First-principles data

a shorted capacitor of polar (Pca21) Hf0.5Zr0.5O2 (001) between Mo(110) electrodes, 8 cation planes thick, ordered alloy, bcc Mo strained to fit the film, abrupt single-domain model, polarization counted from cubic fluorite, with 1/2 N added for each outermost cation at its top interface; RPBE on r2SCAN+rVV10 geometries (remark: not checked against measurements; such voltages were far off in lab checks, mostly with the wrong sign); (φ<sub>n</sub>^top − φ<sub>n</sub>^bottom)/e at zero displacement field: -0.01 V
short-circuited metal-insulator-metal stack (metal: Mo(110), insulator: wurtzite Al<sub>0.67</sub>Sc<sub>0.33</sub>N(0001)), 8 cation planes thick, ordered alloy with zigzag chains of the rarer cation, bcc Mo strained to fit the film, abrupt single-domain model, with Pt in place of the metal of the electrode's first plane at its top interface; RPBE on r2SCAN+rVV10 geometries (remark: not checked against measurements; an electrode reconstructed; such voltages were far off in lab checks, mostly with the wrong sign); (φ<sub>n</sub>^top − φ<sub>n</sub>^bottom)/e at zero displacement field: 0.51 V